Task: estimate the r2SCAN+rVV10 result for a surface Al atom (bonded to 2 F and 3 O, and to Si of the adsorbate; 0.7 Å below the adsorbate-free surface's top heavy atom) beside reacted SiH2 (turned into FH2Si (with F from the slab, on Al)) on fluorinated α-Al2O3(0001) (15.3 bridging F/nm²) (coverage 0.73 per nm²) (remark: other products may be lower).
Answer: d(Al–F) 1.78 Å, Al-O bond length (min) 1.94 Å, longest Al–O bond length 2.02 Å and Al–Si(ads) bond length 2.60 Å